Calculated properties

r2SCAN+rVV10 predicts that Nb(110) on N-ended Ti3AlN(111) (antiperovskite structure) has a W_sep of 4.29 J/m2, a Wad (capped at 2γ_metal) of 4.29 J/m2, a Young contact angle θY of 43 deg and a separation between the metal and substrate slabs of 1.33 Å. r2SCAN+rVV10 predicts that a CuZn(110)/MoN(0001) stack has a W_sep of 2.37 J/m2, a Wad (capped at 2γ_metal) of 2.37 J/m2, a Young contact angle θY of 62 deg and a separation between the metal and substrate slabs of 1.41 Å. r2SCAN+rVV10 predicts that Pt(110) on top of trigonal Si3N4(10-10) (remark: this method failed a lab check: work of separation) has a W_sep of 2.84 J/m2. r2SCAN+rVV10 gives a Pd(111)/Al2SiO5(101) stack (remark: this method failed a lab check: a work of adhesion's change between two substrates) a W_sep of 0.82 J/m2, a Wad (capped at 2γ_metal) of 0.82 J/m2 and a Young contact angle θY of 125 deg. r2SCAN+rVV10 predicts that Pr(0001) on top of HfN(100) has a W_sep of 2.01 J/m2, a shortest nearest-neighbour distance across the interface of 2.74 Å and a work function difference (Pr minus HfN) of 1.15 eV. r2SCAN+rVV10 predicts that Mo(110) on CuAlO2(01−12) (delafossite structure) (remark: this method failed its lab check) has a W_sep of 2.11 J/m2, a Wad (capped at 2γ_metal) of 2.11 J/m2 and a Young contact angle θY of 112 deg. r2SCAN+rVV10 predicts that a Cr(110)/LiTaO3(10−10) stack (remark: this method failed a lab check: a work of adhesion's change between two substrates) has a W_sep of 1.88 J/m2, a Wad (capped at 2γ_metal) of 1.88 J/m2 and a Young contact angle θY of 114 deg. r2SCAN+rVV10 predicts that K3Sb(0001) on top of Ga4GeO8(20-1) has a W_sep of 0.54 J/m2, a shortest nearest-neighbour distance across the interface of 2.57 Å and an interface dipole of -2.94 eV. r2SCAN+rVV10 predicts that Pm-3m LaAlO3(110) on Fm-3m ZrO2(110) has a W_sep of 1.97 J/m2, a shortest nearest-neighbour distance across the interface of 2.10 Å and an interface dipole of 0.58 eV. r2SCAN+rVV10 gives Ibam SiS2(100) on R-3m YOF(0001) a W_sep of 0.12 J/m2, a shortest nearest-neighbour distance across the interface of 2.98 Å and an interface dipole of -0.10 eV. r2SCAN+rVV10 predicts that a Tl(0001)/V-terminated SrVO3(001) stack has a W_sep of 0.76 J/m2, a Wad (capped at 2γ_metal) of 0.76 J/m2, a Young contact angle θY of 52 deg and a separation between the metal and substrate slabs of 2.63 Å. r2SCAN+rVV10 predicts that Al(111) on K-ended KMgF3(001) (cubic perovskite structure) (remark: the interface didn't stay intact; this method failed a lab check: a work of adhesion's change between two substrates) has a W_sep of 0.26 J/m2, a Wad (capped at 2γ_metal) of 0.26 J/m2 and a Young contact angle θY of 138 deg. r2SCAN+rVV10 predicts that LiZn(100) on top of TiAlN2(001) [rock salt (100)] has a W_sep of 2.36 J/m2, a shortest nearest-neighbour distance across the interface of 2.02 Å and a work function difference (LiZn minus TiAlN2) of 1.73 eV. r2SCAN+rVV10 gives hexagonal GaN(11-20) on top of P(010) a W_sep of 0.47 J/m2, a shortest nearest-neighbour distance across the interface of 2.74 Å and an interface dipole of 0.37 eV. r2SCAN+rVV10 gives Y2BiO2(101) on top of MgTe(10-10) (remark: this method failed a lab check: work of separation) a W_sep of 0.83 J/m2. r2SCAN+rVV10 predicts that a Zr(0001)/SrO(001) stack (remark: this method failed a lab check: a work of adhesion's change between two substrates) has a W_sep of 1.33 J/m2, a Wad (capped at 2γ_metal) of 1.33 J/m2 and a Young contact angle θY of 109 deg. r2SCAN+rVV10 gives a Mg(0001)/W2C(101) stack a W_sep of 2.73 J/m2, a Wad (capped at 2γ_metal) of 1.33 J/m2, a Young contact angle θY of 0 deg and a separation between the metal and substrate slabs of 1.84 Å. r2SCAN+rVV10 predicts that KLaO2(10-14) on top of SrS(100) has a W_sep of 0.42 J/m2, a shortest nearest-neighbour distance across the interface of 2.52 Å and an interface dipole of -0.94 eV. r2SCAN+rVV10 gives Cr(110) on Sn-ended Ti2SnC(0001) (211 MAX structure) a W_sep of 3.23 J/m2, a Wad (capped at 2γ_metal) of 3.23 J/m2, a Young contact angle θY of 88 deg and a separation between the metal and substrate slabs of 2.38 Å. r2SCAN+rVV10 predicts that PdTe(10-10) on top of BaHfN2(001) (remark: this method failed a lab check: work of separation) has a W_sep of 0.96 J/m2. r2SCAN+rVV10 predicts that a NiAl(110)/β-gallia-structured Al2O3(100) stack (remark: this method failed a lab check: a work of adhesion's change between two substrates) has a W_sep of 0.51 J/m2, a Wad (capped at 2γ_metal) of 0.51 J/m2 and a Young contact angle θY of 138 deg. r2SCAN+rVV10 predicts that CuCl(100) on top of AlGa3N4(010) [wurtzite (11-20)] has a W_sep of 1.40 J/m2, a shortest nearest-neighbour distance across the interface of 1.88 Å and an interface dipole of 0.08 eV. r2SCAN+rVV10 gives a K(110)/ZrN(110) stack a W_sep of 1.07 J/m2, a Wad (capped at 2γ_metal) of 0.26 J/m2, a Young contact angle θY of 0 deg and a separation between the metal and substrate slabs of 2.54 Å. r2SCAN+rVV10 gives I4/m Nb4N5(001) on Pn-3m SiC2N4(100) (remark: this method failed a lab check: work of separation) a W_sep of 0.95 J/m2.